{"compound": "InTeSe", "space_group": "P2₁/c, monoclinic", "method": "a photovoltaic cell's simulation (drift-diffusion, with HSE06's gap and AMSET on r2SCAN's bands)", "power conversion efficiency under 520 nm laser illumination [%]": 31.7, "fill factor under 520 nm laser illumination [%]": 82, "short-circuit current per unit incident power under 520 nm laser illumination [mA/W]": 419, "open-circuit voltage under 520 nm laser illumination [V]": 0.92}
{"compound": "InYTe₃", "space_group": "Cmc2₁, orthorhombic", "method": "a photovoltaic cell's simulation (drift-diffusion, with HSE06's gap and AMSET on r2SCAN's bands)", "power conversion efficiency under 520 nm laser illumination [%]": 27.0, "fill factor under 520 nm laser illumination [%]": 81, "short-circuit current per unit incident power under 520 nm laser illumination [mA/W]": 407, "open-circuit voltage under 520 nm laser illumination [V]": 0.82}
{"compound": "GeSi7", "space_group": "P-43m", "method": "a photovoltaic cell's simulation (drift-diffusion, with HSE06's gap and AMSET on r2SCAN's bands)", "power conversion efficiency under 520 nm laser illumination [%]": 8.6, "fill factor under 520 nm laser illumination [%]": 64, "short-circuit current per unit incident power under 520 nm laser illumination [mA/W]": 360, "open-circuit voltage under 520 nm laser illumination [V]": 0.37}
{"compound": "PtSe", "space_group": "P4₂/mmc, tetragonal", "method": "a photovoltaic cell's simulation (drift-diffusion, with HSE06's gap and AMSET on r2SCAN's bands)", "power conversion efficiency under 520 nm laser illumination [%]": 19.1, "fill factor under 520 nm laser illumination [%]": 77, "short-circuit current per unit incident power under 520 nm laser illumination [mA/W]": 393, "open-circuit voltage under 520 nm laser illumination [V]": 0.63}
{"compound": "CdHg₂S₃", "space_group": "Cc, monoclinic", "method": "a photovoltaic cell's simulation (drift-diffusion, with HSE06's gap and AMSET on r2SCAN's bands)", "power conversion efficiency under 520 nm laser illumination [%]": 17.7, "fill factor under 520 nm laser illumination [%]": 75, "short-circuit current per unit incident power under 520 nm laser illumination [mA/W]": 413, "open-circuit voltage under 520 nm laser illumination [V]": 0.57}
{"compound": "LaAsP₄", "space_group": "P2₁/m, monoclinic", "method": "a photovoltaic cell's simulation (drift-diffusion, with HSE06's gap and AMSET on r2SCAN's bands)", "power conversion efficiency under 520 nm laser illumination [%]": 4.79, "fill factor under 520 nm laser illumination [%]": 56, "short-circuit current per unit incident power under 520 nm laser illumination [mA/W]": 402, "open-circuit voltage under 520 nm laser illumination [V]": 0.21}
{"compound": "Te2Se", "space_group": "P63mc", "method": "a photovoltaic cell's simulation (drift-diffusion, with HSE06's gap and AMSET on r2SCAN's bands)", "power conversion efficiency under 520 nm laser illumination [%]": 2.64, "fill factor under 520 nm laser illumination [%]": 46, "short-circuit current per unit incident power under 520 nm laser illumination [mA/W]": 419, "open-circuit voltage under 520 nm laser illumination [V]": 0.14}
{"compound": "BeCdSn2P4", "space_group": "I-4", "system": "light: 520, lifetime: 1, gap: G0W0, bands: semilocal", "method": "a photovoltaic cell's simulation (drift-diffusion, with G0W0's gap and AMSET on r2SCAN's bands)", "power conversion efficiency under 520 nm laser illumination [%]": 43.5, "open-circuit voltage under 520 nm laser illumination [V]": 1.22, "short-circuit current per unit incident power under 520 nm laser illumination [mA/W]": 417, "fill factor under 520 nm laser illumination [%]": 85}
{"compound": "MgCdGe2As4", "space_group": "I-4", "method": "a photovoltaic cell's simulation (drift-diffusion, with HSE06's gap and AMSET on r2SCAN's bands)", "power conversion efficiency under 520 nm laser illumination [%]": 26.8, "fill factor under 520 nm laser illumination [%]": 80, "short-circuit current per unit incident power under 520 nm laser illumination [mA/W]": 419, "open-circuit voltage under 520 nm laser illumination [V]": 0.80}
{"compound": "LaSiTe3", "space_group": "P21/c", "system": "light: 520, lifetime: 1, gap: G0W0, bands: semilocal", "method": "a photovoltaic cell's simulation (drift-diffusion, with G0W0's gap and AMSET on r2SCAN's bands)", "power conversion efficiency under 520 nm laser illumination [%]": 0.00}
{"compound": "CdCu₂GeSe₃S", "space_group": "Cm, monoclinic", "method": "a photovoltaic cell's simulation (drift-diffusion, with HSE06's gap and AMSET on r2SCAN's bands)", "power conversion efficiency under 520 nm laser illumination [%]": 23.9, "fill factor under 520 nm laser illumination [%]": 79, "short-circuit current per unit incident power under 520 nm laser illumination [mA/W]": 416, "open-circuit voltage under 520 nm laser illumination [V]": 0.73}
{"compound": "LiSi₂N₃", "space_group": "Cmc2₁, orthorhombic", "method": "a photovoltaic cell's simulation (drift-diffusion, with HSE06's gap and AMSET on r2SCAN's bands)", "power conversion efficiency under 520 nm laser illumination [%]": 0.00}
{"compound": "TeSe", "space_group": "P1", "method": "a photovoltaic cell's simulation (drift-diffusion, with HSE06's gap and AMSET on r2SCAN's bands)", "power conversion efficiency under 520 nm laser illumination [%]": 18.0, "fill factor under 520 nm laser illumination [%]": 75, "short-circuit current per unit incident power under 520 nm laser illumination [mA/W]": 419, "open-circuit voltage under 520 nm laser illumination [V]": 0.57}
{"compound": "Ag₂TeS₃", "space_group": "Cc, monoclinic", "method": "a photovoltaic cell's simulation (drift-diffusion, with HSE06's gap and AMSET on r2SCAN's bands)", "power conversion efficiency under 520 nm laser illumination [%]": 51.0, "fill factor under 520 nm laser illumination [%]": 86, "short-circuit current per unit incident power under 520 nm laser illumination [mA/W]": 403, "open-circuit voltage under 520 nm laser illumination [V]": 1.47}
{"compound": "InAuSe₂", "space_group": "Fdd2, orthorhombic", "system": "light: 520, lifetime: 1, gap: HSE06, bands: semilocal", "method": "a photovoltaic cell's simulation (drift-diffusion, with HSE06's gap and AMSET on r2SCAN's bands)", "power conversion efficiency under 520 nm laser illumination [%]": 46.4, "open-circuit voltage under 520 nm laser illumination [V]": 1.45, "short-circuit current per unit incident power under 520 nm laser illumination [mA/W]": 405, "fill factor under 520 nm laser illumination [%]": 79}
{"compound": "27R-silicon carbide", "method": "a photovoltaic cell's simulation (drift-diffusion, with HSE06's gap and AMSET on r2SCAN's bands)", "power conversion efficiency under 520 nm laser illumination [%]": 0.00}